InAl3As4 in P-43m, Si on In's site, an ordered alloy by DD-RSH-CAM -> minimum Si–As interatomic distance in charge state -1 2.41 angstrom, Si off-site displacement, q = -1 1.36 angstrom